Calculations on AuMgRbSe₂ (space group Cmme, no. 67) with r2SCAN+rVV10 yield a ΔH_f of -1.1 eV atom⁻¹.
With r²SCAN, we obtain for Fe₆VSi (space group P4/mmm, no. 123) a first-neighbor distance r(Fe–Fe) of 2.47 Å, a shortest Fe–Si distance of 2.47 Å and a shortest V–Fe distance of 2.47 Å.
Calculations on AgPd₁₄Sb (space group P4/mmm, no. 123) with r²SCAN yield a g(E_F) of 1.17 per eV per atom.
Calculations on In₄PdY₅ (space group P4/mmm, no. 123) with r²SCAN yield a per-atom electron population of the occupied Y(4d) states of 2.1, a mean energy of the filled yttrium 4d states measured from the Fermi level of -2.06 eV, a per-atom electron population of the occupied Pd(4d) states of 9.3, a mean energy of the filled palladium 4d states measured from the Fermi level of -3.42 eV, a per-atom electron population of the occupied In(5s) states of 1.2 and a mean energy of the filled indium 5s states measured from the Fermi level of -5.85 eV.